Simulation summary

Formula & Space group & Case & Theory & Remark & Formation energy from the elements [eV atom⁻¹] \\
\hline
cubic Sn4Te3Se & Pm-3m & - & LDA & - & -0.32 \\
orthorhombic Sc3FeRu2Si3 & Amm2 & - & r2SCAN & - & -0.82 \\
monoclinic Sn3S4Se2 & C2/m & two-dimensional crystal, 1-layer & rev-vdW-DF2 & - & -0.38 \\
tetragonal MoMn2Ga & P4/mmm & - & PBEsol & - & -0.06 \\
orthorhombic TiTaPtAl3 & Amm2 & - & HSE06 & doubtful: it includes the strain energy of another functional's geometry & -0.64 \\
monoclinic Zn2Sn2P3Sb & C2 & - & AM05 & doubtful: it includes the strain energy of another functional's geometry & -0.11 \\
CdZn6Te7 & R3m & - & r2SCAN & - & -0.56 \\
rhombohedral Y3C2 & R-3m & - & SevenNet-l3i5 (machine-learned potential) & - & -0.31 \\
trigonal Rh2Ga2Ge & P-3m1 & - & N12 & doubtful: it includes the strain energy of another functional's geometry & -0.58 \\
monoclinic AuSnSbTe3 & P2_1/m & - & HSE06 & doubtful: it includes the strain energy of another functional's geometry & -0.10 \\
orthorhombic YLuO3 & Pnma & - & OFR2 & doubtful: it includes the strain energy of another functional's geometry & -3.61 \\
triclinic Cu4Si2TeSe5 & P1 & - & LDA & doubtful: it includes the strain energy of another functional's geometry & -0.10 \\
trigonal Y3PTe2 & P-3m1 & - & PBEsol & - & -1.54 \\
hexagonal Zr12Al5InN6 & P-62m & - & HSE06 & doubtful: it includes the strain energy of another functional's geometry & -1.22 \\
tetragonal Hf4TaN4 & I4/m & - & r2SCAN & - & -1.63 \\
monoclinic Cs2BeO2 & C2/m & - & PBEsol & - & -1.86 \\